First-principles data

CuAl2-type Ta₂Ni, gallium-for-nickel substitution, sublattice concentration 1/8 | DFT (r2SCAN) | electronic DOS in a window of about ±0.4 eV centered on the Fermi energy: 0.822 states/eV per atom